Formula	Symmetry	Case	Method	Remark	Result
AgCuAl	P3̄m1, #164	-	r2SCAN-L	-	calculated Eg 0.0 eV
ZrPt₂S₂Se₄	Cm, #8	-	rVV10	-	average volume per atom 22 Å³/atom
In3Ga2P4As	Imm2	-1% biaxial strain in the (001) plane	r2SCAN+rVV10	-	average volume per atom 23 Å³/atom
Cu3Au-type Pt₃Sn	-	-2% isotropic strain within the (001) plane	WC	-	DOS near EF (about ±0.2 eV) 0.288 states/eV per atom; average electron speed at the Fermi level 3.268 10⁵ m/s
MgZn3S2Te2	R3m	-	DFT-PBEsol	-	lowest ω_opt(Γ) (< 0 if imaginary) 26.95 cm-1
MoRuP	P6̄2m, #189	-	r2SCAN+rVV10	doubtful: the average over energy may be far from the value at the Fermi level itself, and can even change the other way	DOS near EF (about ±0.2 eV) 0.912 states/eV per atom
HfTeH₂	R3m, #160	-	hybrid DFT (HSE06)	-	lowest ω_opt(Γ) (< 0 if imaginary) 140.5 cm-1
MgNb₂O₆	P2₁/c, #14	-	DFT-PBEsol	-	lowest ω_opt(Γ) (< 0 if imaginary) 72.37 cm-1; orientationally averaged electronic relative permittivity εr,∞ 5.195; mean long-wavelength refractive index 2.279
ZnBiAsSe	R3m, #160	-	DFT (r2SCAN)	-	hole effective mass mh* harmonically averaged over directions 0.307 m0
ZrNb5C6	P4/mmm	-	DFT-PBEsol	-	ρ(300 K) 22 μΩ-cm
Ag₂B₂SeTe₃	C2, #5	-	hybrid DFT (HSE06)	-	average volume per atom 23 Å³/atom
MgCd₂WO₆	R3, #146	under an applied pressure of 5 GPa	hybrid DFT (HSE06)	-	calculated Eg 4.1 eV
Mo₃GaC₂	P6₃/mmc, #194	-	DFT-PBEsol	-	ΔEf -0.1 eV/atom
Y₂Mn₂CoCuGe₄	C222, #21	-	MACE-MPA-0 (machine-learned potential)	-	lowest ω_opt(Γ) (< 0 if imaginary) 56.02 cm-1
Ba₃Li₂Zn	P4/mmm, #123	-	hybrid DFT (HSE06)	without LO-TO splitting	top zone-centre optical mode 212 cm-1
Ba₄PI₄Br	C2/m, #12	-	DFT (r2SCAN)	-	a-axis length 21.47 Å; b 4.844 Å; c 9.275 Å; density ρ 4.168 g/cm^3; mean nearest-neighbour distance 3.349 Å; conventional unit-cell parameter β 105.3 degrees